- Pt7Ag6 (R-3m), (10-11) surface, 4.5 Å film: HISS vacuum work function 4.77 eV
- VCr2(0 0 1) surface (I4/mmm), thickness t = 4.3 Å: GGA-PBEsol (remark: doubtful) average DOS within approximately ±0.2 eV of the Fermi level 1.354 states/eV per atom, spin polarization around the Fermi energy 13.81 %, maximum atom-resolved spin moment 1.845 μ_B
- D019 MoIr3: r²SCAN length of lattice vector a 5.512 Å, lattice parameter c 4.395 Å, mass per unit volume 19.31 g/cm³, mean nearest-neighbour (NN) spacing 2.713 Å, average bond length from Ir to its 12 closest atoms 2.734 Å; vs measured: a = 5.487, c = 4.385 Å (MgCd3 type)
- La2Pd5Ge2 (P4/mmm), neutral V_Pd center (14-fold site), 36 atoms per supercell: rev-vdW-DF2 average DOS within approximately ±0.4 eV of the Fermi level 0.506 states/eV per atom
- Y3Pd8Au (Cm), Ag_Pd center (site 4 of 4), 1/24 substitution: GGA-PBEsol (remark: doubtful: the cells may differ in a second way, such as a distortion that only some of them made, so their differences needn't come from the stated change) average DOS within approximately ±0.4 eV of the Fermi level 0.480 states/eV per atom
- Rh4Pt5, (110) film, about 12 Å thick ({100} on the underlying cubic axes), with Pd for the outermost Pt: GGA-PBEsol calculated electronic band gap 0.00 eV
- BaPtZn(11-20) surface (P-6m2), thickness t = 13.2 Å: HSE06 (remark: doubtful) average DOS within approximately ±0.2 eV of the Fermi level 0.321 states/eV per atom
- FeCo6Ni2, film, in (001) orientation,, around 10 Å in thickness, indices relative to the ordered structure's axes, outermost Co exchanged for Pd: GGA-PBEsol average DOS within approximately ±0.2 eV of the Fermi level 1.196 states/eV per atom, spin polarization around the Fermi energy -68.31 %, maximum atom-resolved spin moment 2.745 μ_B
- WMo2VTe8 (P-6m2): rVV10 (remark: doubtful: the moment doesn't fit the electron count, so bands are partly filled on this k-mesh) maximum atom-resolved spin moment 1.035 μ_B
- Hf2Nb2VC5 (R3m), Mo_V center, 1/4 substitution: SCAN+rVV10 average DOS within approximately ±0.4 eV of the Fermi level 0.295 states/eV per atom
- Ag2GaBO4 (I-4), Ni substituting for Ag (site 2 of 2), 25% Ni: r²SCAN length of lattice vector a 4.711 Å, lattice parameter c 7.867 Å, average nearest-neighbor distance at the 4-coordinate dopant site 2.239 Å, relative change in mean atomic volume -2.912 %
- Pt2Al3 (P-3m1), neutral V_Pt center, supercell size: 45 atoms, chemical potential limit: Pt-rich: PET-OMAD-S (machine-learned potential) defect formation energy 3.16 eV
- NbRh (Pmma), (100) surface, 6.8 Å film: GGA-PBEsol vacuum work function 4.66 eV
- GaTaO4 (C2/m), (110) surface, 3.6 Å film: HSE06 calculated minimum vertical band gap 5.492 eV
- Pt5AgZn4 (P4/mmm): GGA-PBEsol average DOS within approximately ±0.4 eV of the Fermi level 0.273 states/eV per atom
- NpNi2Ge2(1 0 0) surface (I4/mmm), thickness t = 4.0 Å: HSE06 (remark: not the ground state; doubtful: it includes the strain energy of another functional's geometry) surface energy σ 1.25 J/m^2
- Ba4AsSe2(0 1 0) surface (Cmcm), thickness t = 15.1 Å: HSE06 (remark: doubtful: it includes the strain energy of another functional's geometry) surface energy σ 0.42 J/m^2
- Ba2ZrSnO6 (Fm-3m), Pb_Sn center, 1/4 substitution: MACE-MPA-0 (machine-learned potential) substitution energy E_sub 2.74 eV
- Ag2WSe4 (I-42m), free-standing 2D crystal, 1L nanosheet: optB86b-vdW calculated minimum vertical band gap 1.323 eV
- CdSn4Se5(1 0 0) surface (I4/m), thickness t = 9.3 Å: r²SCAN mean nearest-neighbour (NN) spacing 2.733 Å, film thickness measured between the outermost atomic centers 8.697 Å, minimum distance between any two atoms 2.702 Å
- SrCa2YSe4 (P2/m), neutral V_Y center, 32 atoms per supercell: vdW-DF-cx average DOS within approximately ±0.4 eV of the Fermi level 0.158 states/eV per atom
- Ca2PtAs2, (001) film, about 10 Å thick (on the ordered crystal's own axes), with P for the outermost As: LDA vacuum work function 4.29 eV
- KGeF2Cl (P21/m): GGA-PBEsol (remark: doubtful) conduction-band effective mass 2.68 m0
- Ag8Cu4Al15In (R3m): vdW-DF-C09 average DOS within approximately ±0.4 eV of the Fermi level 0.342 states/eV per atom
- BaSrBi2Cu2S6 (Amm2): WC (remark: doubtful) hole effective mass (harmonic mean over directions) 1.799 m0
- Ir3Co2(10-11) surface (R-3m), thickness t = 9.2 Å: GGA-PBEsol average DOS within approximately ±0.2 eV of the Fermi level 1.465 states/eV per atom, spin polarization around the Fermi energy -20.91 %, maximum atom-resolved spin moment 1.715 μ_B
- TiWSi (Pnma): r2SCAN+SOC formation enthalpy -0.57 eV per atom
- PtCu3(1 0 0) surface (I4/mmm), thickness t = 5.6 Å: MEAM (force field) surface energy σ 1.67 J/m^2
- InSn (P-6m2): HSE06 (remark: doubtful: it includes the strain energy of another functional's geometry) formation enthalpy 0.11 eV per atom
- ScPdSi (P-6m2): r²SCAN formation enthalpy -0.98 eV per atom
- Ag8Cu(0 0 1) surface (P-1), thickness t = 6.1 Å: r²SCAN (remark: doubtful) vacuum work function 4.16 eV
- FrAgSnCl6 (P312): PET-MAD-S 1.6+D3(BJ) (machine-learned potential) single-crystal elastic constant C11 24.83 GPa, single-crystal elastic constant C12 21.55 GPa, single-crystal elastic constant C13 15.88 GPa, single-crystal elastic constant C33 23.83 GPa, single-crystal elastic constant C44 6.30 GPa, maximum zone-centre phonon frequency ω_max of the modelled cell 291.9 cm⁻¹